First-principles data

Within rev-vdW-DF2, gaseous Hf2(C6H15NSi)2(NMe2)4 in the saturated vapor over solid Hf2(C6H15NSi)2(NMe2)4 (C6H15NSi has SMILES CC(C)(C)[Si](C)(C)[N-2]) (molecular crystal, SG P21/c, 2 f.u./primitive cell) (remark: this method missed its lab check on differences between like compounds; melting and decomposition are ignored; this method overstates metal-organics' vapor pressures, on average over tenfold; this functional's sublimation energies depend on the pseudopotentials) is found to have a mole fraction at T(P_vap = 1 Torr) of 1.
gaseous Al2(NHtBu)2(NMe2)4 in the saturated vapor over solid Al2(NHtBu)2(NMe2)4 (molecular crystal, SG P21/c, 2 f.u./primitive cell) was studied in PBE0-D4//rev-vdW-DF2 (remark: the same calculation in rev-vdW-DF2 missed its lab check on differences between like compounds; melting and decomposition are ignored; this method overstates metal-organics' vapor pressures, on average over tenfold), where its mole fraction at T(P_vap = 1 Torr) equals 1.
Within rev-vdW-DF2, gaseous SnC2H6S in the saturated vapor over solid Sn3(Me)6S3 (molecular crystal, space group P43212, 4 formula units per primitive cell) (remark: this method missed its lab check on differences between like compounds; melting and decomposition are ignored; this method overstates metal-organics' vapor pressures, on average over tenfold; this functional's sublimation energies depend on the pseudopotentials) is found to have a mole fraction at T(P_vap = 1 Torr) of 2.2e-14.
gaseous Al2(C4H11OSi)2(CH2SiMe3)4 in the saturated vapor over solid Al2(C4H11OSi)2(CH2SiMe3)4 (C4H11OSi has SMILES C[Si](C)(C)C[O-], CH2SiMe3 has SMILES C[Si](C)(C)[CH2-]) (molecular crystal, space group P-1, 2 formula units per primitive cell, hypothetical packing copied from the Ga analogue) was studied in PBE0-D4//rev-vdW-DF2 (remark: the same calculation in rev-vdW-DF2 missed its lab check on differences between like compounds; melting and decomposition are ignored; this method overstates metal-organics' vapor pressures, on average over tenfold), where its mole fraction at T(P_vap = 1 Torr) equals 1.